- bare α-quartz SiO2(0001), closed by siloxane bridges, band of the rock of CH3 bonded to Si (mixed with the antisymmetric Si-C stretch of CH3 bonded to Si; the 2nd highest in wavenumber of 3 such; 2 modes per cell) at the reacting site after the step SiMe3(NMe2) → SiMe3* + NMe2*, 1.4 nm² cell: rev-vdW-DF2 (remark: not checked against measurements; the product may have lower forms) surface-normal component of the infrared intensity per cell 2.7 km/mol